DFT results

the gas-phase dissociative ionization e⁻ + Ru(dmbd) → Ru⁺ + dmbd + 2 e⁻ (dmbd: 2,3-dimethylbutadiene) was studied in CCSD(T)//ωB97X-D3(BJ) (remark: not checked against measurements; a large triples correction; an atom's spin-orbit lowering may be too small), where its 0 K thermochemical threshold energy equals 9.78 eV. Within B2GP-PLYP-D3(BJ)//ωB97X-D3(BJ), the gas-phase dissociative electron attachment e⁻ + HfMeCl2 → HfMeCl + Cl⁻ (remark: not checked against measurements) is found to have a 0 K thermochemical threshold energy of 1.79 eV. the ionizing electron–B(NCO)₃ collision in the gas phase that yields the B(NCO)₂ cation, a neutral NCO fragment and 2 free electrons was studied in ωB97M-V//ωB97X-D3(BJ) (remark: not checked against measurements), where its 0 K thermochemical threshold energy equals 12.17 eV. Within CCSD(T)//ωB97X-D3(BJ), the gas-phase EI fragmentation Ga(NH₂) + e⁻ → [NH₂]⁺ + Ga + 2e⁻ (remark: not checked against measurements) is found to have a 0 K thermochemical threshold energy of 14.82 eV. the ion-pair process e⁻ + Mn(CO)₅ → [Mn(CO)₄]⁻ + [CO]⁺ + e⁻ (gas phase) was studied in ωB97M-V//ωB97X-D3(BJ) (remark: not checked against measurements; far from the other functionals), where its 0 K thermochemical threshold energy equals 13.97 eV. Within PBE0-D3(BJ)//ωB97X-D3(BJ), the gas-phase electron–NF₂Cl collision process yielding the NF₂⁺ fragment ion, a neutral Cl atom and 2 free electrons (remark: not checked against measurements) is found to have a 0 K thermochemical threshold energy of 13.12 eV. the gas-phase electron-impact dissociative ionization CBr₂I + e⁻ → Br⁺ + CBrI + 2e⁻ was studied in CCSD(T)//ωB97X-D3(BJ) (remark: not checked against measurements), where its 0 K thermochemical threshold energy equals 13.97 eV. dissociative electron attachment to gas-phase GaH₂(AsH₃) yielding H⁻ and GaH(AsH₃) was studied in PBE0-D3(BJ)//ωB97X-D3(BJ) (remark: not checked against measurements), where its 0 K thermochemical threshold energy equals 1.26 eV.